Simulation summary

O₂(ads) on clean Cu(110), molecular adsorption, coverage 0.93 nm⁻²; r2SCAN+rVV10 (remark: at best metastable, as a reacted form is lower in r2SCAN+rVV10); closest bonding distance of adsorbate O to surface Cu 1.94 Å; largest-magnitude change in O-O bond length on adsorption (signed) 0.334 Å